First-principles data

PBEsol predicts that HfCoGe [Pnma] (-1.2% biaxial strain in the (001) plane) (remark: doubtful: the average over energy may be far from the value at the Fermi level itself, and can even change the other way) has a D(E) averaged from about 0.4 eV below to about 0.4 eV above EF of 0.696 states/eV per atom. r²SCAN gives WCo2Pt [I-4m2] (spins ferromagnetic) a D(E) averaged from about 0.4 eV below to about 0.4 eV above EF of 0.635 states/eV per atom, an electron spin polarization in an energy window around EF of -10.74 % and a maximum site-projected spin moment of 1.566 Bohr magnetons. HSE06 gives SrCoIn [Pnma] (lattice fixed to that of SrIrIn) a D(E) averaged from about 0.4 eV below to about 0.4 eV above EF of 0.674 states/eV per atom. WC predicts that Ba4WSnO8 [P4/mmm] has a D(E) averaged from about 0.4 eV below to about 0.4 eV above EF of 0.223 states/eV per atom. PBEsol predicts that MoW3NiSi7 [Pmm2] has a D(E) averaged from about 0.4 eV below to about 0.4 eV above EF of 0.530 states/eV per atom. r²SCAN gives Cu2HgPbS3Se [P1] (P1 order with 50% unlike pairs) a D(E) averaged from about 0.4 eV below to about 0.4 eV above EF of 0.382 states/eV per atom and a configurational energy (Cm ordering taken as zero) of 1.850 meV/atom. optB88-vdW gives Ta2TiSi3C6 [P3m1] (+3% isotropic strain within the (11-20) plane) (remark: doubtful: the average over energy may be far from the value at the Fermi level itself, and can even change the other way) a D(E) averaged from about 0.4 eV below to about 0.4 eV above EF of 0.314 states/eV per atom. r²SCAN predicts that AlBNSb [P3m1] (pressure: 6 GPa) has a D(E) averaged from about 0.4 eV below to about 0.4 eV above EF of 0.141 states/eV per atom. r²SCAN predicts that TiNiSi-type TiPtGe (+4.5% shear, axes [001] and [100]) (remark: doubtful: the average over energy may be far from the value at the Fermi level itself, and can even change the other way) has a D(E) averaged from about 0.4 eV below to about 0.4 eV above EF of 0.407 states/eV per atom. HISS gives TaNb2MoCo8 [P3m1] (pressure: 2.5 GPa) (remark: doubtful: the cell isn't fully relaxed) a D(E) averaged from about 0.4 eV below to about 0.4 eV above EF of 0.405 states/eV per atom, an electron spin polarization in an energy window around EF of 0.28 % and a maximum site-projected spin moment of 2.175 Bohr magnetons. r²SCAN predicts that HfTaNb2Ni4Si8 [I4mm] (ferromagnetic (110) planes stacked antiferromagnetically) has a D(E) averaged from about 0.4 eV below to about 0.4 eV above EF of 0.566 states/eV per atom and a maximum site-projected spin moment of 0.000 Bohr magnetons. PBEsol gives Mn5Fe6Si [Immm] a D(E) averaged from about 0.4 eV below to about 0.4 eV above EF of 1.399 states/eV per atom, an electron spin polarization in an energy window around EF of 63.43 % and a maximum site-projected spin moment of 1.805 Bohr magnetons. TPSS predicts that Ti4Ag3Au5 [Imm2] has a D(E) averaged from about 0.4 eV below to about 0.4 eV above EF of 0.444 states/eV per atom. AM05 predicts that Ni8AuInSn2 [P3m1] (pressure: 16 GPa) has a D(E) averaged from about 0.4 eV below to about 0.4 eV above EF of 0.795 states/eV per atom. optB88-vdW gives W2V2Se3Te5 [P3m1] a D(E) averaged from about 0.4 eV below to about 0.4 eV above EF of 0.321 states/eV per atom, an electron spin polarization in an energy window around EF of -23.69 % and a maximum site-projected spin moment of 1.006 Bohr magnetons. r2SCAN+rVV10 predicts that Y8Fe2InGa5 [I4/mmm] has a D(E) averaged from about 0.4 eV below to about 0.4 eV above EF of 0.691 states/eV per atom, an electron spin polarization in an energy window around EF of -27.87 % and a maximum site-projected spin moment of 2.683 Bohr magnetons.